Simulation summary

quartz (SiO2) in P3221, nearest-neighbor Sn(Si)–S(O) pair, total magnetization (μB): 0 for q = 0, 1 for q = -1
functional: DD-r2SCAN
remark: such values missed their lab check
E_rel (q = 0, from the q = -1 geometry): 2.00 eV
E_rel (q = -1, from the q = 0 geometry): 2.02 eV

beta-Ga2O3 in C2/m, K(Ga), gallium site having 4 oxygen neighbours, mean distance 1.84 Å, excess of spin-up over spin-down worth 4 μB at charge +2 and 3 μB at charge +1, charge +1 relaxed to a metastable form
functional: DD-r2SCAN
remark: the same atoms are lower as another defect; the spin is unsure; such values missed their lab check
photoluminescence linewidth at 0 K for recombination of a conduction-band electron with the defect in charge state +2: 0.58 eV

isolated Mo adatom on a 1T-SnS2 monolayer
functional: rev-vdW-DF2
remark: the same calculation in r2SCAN+rVV10 missed its lab check on barriers
hopping diffusion barrier E_hop along the lowest-barrier direction: 1.362 eV

a-In–Ga–Zn–O with cation ratio In:Ga:Zn = 2:3:1, O atom (bonded to 2 In and 1 Ga; 3.00 Å from the defect) at an O vacancy holding one H (charge +1; as H on metal; the missing O was bonded to 3 In; nearest metals In at 2.0 Å, In at 2.1 Å, In at 2.4 Å, Ga at 3.1 Å and Zn at 3.3 Å)
functional: DFT (r2SCAN)
remark: not checked against measurements; a learned potential made the glass; without the cell's charged background, about 0.2 eV higher per unit of positive charge; with the core hole its sign may differ
O 1s binding energy shift in the initial-state approximation, relative to the O mean in the pristine film: 0.18 eV
O 1s binding energy shift without final-state effects, relative to the same atom in the absence of the defect: 0.18 eV

Al0.25Ga0.75N with Si3N4 films on its polar faces, Al atom (bonded to 4 N at 1.80 to 2.00 Å; 1.8 Å from the defect's centre; 1.3 Å into the Al0.25Ga0.75N from the interface at the N face (000-1) of Al0.25Ga0.75N) at an N dangling bond (backed by two Al and one Ga) (charge -1; 0.9 Å into the Al0.25Ga0.75N from the interface at the N face (000-1) of Al0.25Ga0.75N) in a stack
functional: HSE06 ΔSCF
remark: atoms' shifts narrowly missed their lab check; one small model of the interface; the frozen core made Al's shifts 12% off in test molecules
E_B(Al 2p) − ⟨E_B⟩(Al 2p inside defect-free Al0.25Ga0.75N): -0.40 eV

monoclinic ZrO2 in P21/c, Cl on O's site next to Ga on Zr's site, charge 0, on the O site with 3 Zr at 2.05 to 2.16 Å, atom: Cl with 1 Ga at 2.31 Å, 2 Zr at 2.49 to 2.53 Å and 7 O at 2.70 to 2.97 Å, part of the defect
functional: DFT (r2SCAN)
QTAIM atomic charge of Cl in the ground state: -0.67 e

4H-SiC, nearest-neighbor P(C)–Be(Si) pair, 4H polytype, charge 0, spin 1/2, on the hexagonal site of Si and the quasi-cubic site of C, about C1 symmetry, nucleus: Si with 4 C at 1.86 to 1.90 Å, 4.56 Å from the atom with the most spin
functional: DD-PBE0 on HSE06 geometries
net spin within the atom's Voronoi cell: 0.014 electrons

gaseous TaF5, name: tantalum pentafluoride
functional: binary-encounter-Bethe (BEB) theory on G0W0 levels//ωB97X-D3(BJ)
remark: not checked against measurements
Maxwellian EII rate coefficient at kT_e = 2 eV: 1.7e-17 m³/s
Maxwellian EII rate coefficient at kT_e = 3 eV: 3.4e-16 m³/s
Maxwellian EII rate coefficient at kT_e = 5 eV: 4.4e-15 m³/s
Maxwellian EII rate coefficient at kT_e = 10 eV: 3.7e-14 m³/s

InGaZnO4 (amorphous, low density, 4.75 g/cm³), O atom (of a hydroxyl; neighbours In at 2.13 Å (which has 5 O), In at 2.14 Å (6 O); H at 0.965 Å; 0.96 Å from the defect) at interstitial H (charge +1; as a hydroxyl; nearest metals In at 2.6 Å, In at 2.7 Å, Zn at 3.0 Å, Zn at 3.6 Å and Zn at 3.8 Å), broadening of 1 eV, energy axis shifted so the ZnO peak matches experiment
functional: LAK with a full core hole on r2SCAN geometries
remark: such values missed their lab check; a learned potential made the glass
O K-edge onset energy (σ = 0.25 Mb): 532.97 eV
normalized first moment of the O K-edge XAS spectrum over 528–548 eV: 539.03 eV
O K-edge XANES peak energy (peak 1 of 2): 534.6 eV
O K-edge photoabsorption peak location (no. 2 of 2): 541.9 eV

amorphous In-Ga-Zn oxide (In:Ga:Zn = 1:3:2), In atom (bonded to 6 O at 2.17 to 2.32 Å), defect-free, quenched sample 6
functional: LAK on r2SCAN geometries
remark: such values missed their lab check, which had only other elements; a learned potential made the glass
C_Q(¹¹⁵In): -80 MHz

the fourth transition state in the aqueous cleavage of the Si-O bond of Si(OH)3-OSi(CH3)3 (a cluster model of a silylated oxide or low-k film) by HF with H3O⁺, 3 further explicit waters, etchant at 1 mol/L, its parts already together, associative path; at this point: Si-O breaks
functional: ωB97M-V/SMD//B3LYP-D4
Wiberg bond index of the Si–O bond to the leaving group: 0.13
IAO net charge q(Si) of the central atom: 1.99 e
net atomic charge of the leaving O from IAO population analysis: -0.87 e

bare CuO(111) surface, reaction Cu* + 2 HCl(g) + TMEDA(g) → Cu vacancy holding 2 H + CuCl2(TMEDA)(g) (TMEDA = tetramethylethylenediamine) at a top Cu atom (originally bonded to 3 O), simulation cell with a 1.39 nm² cross-section parallel to the surface
functional: r2SCAN+rVV10
remark: not checked against measurements; another spin state is close in energy; r2SCAN+rVV10 distorts this crystal's cell
energy of the overall reaction per atom removed: -2.24 eV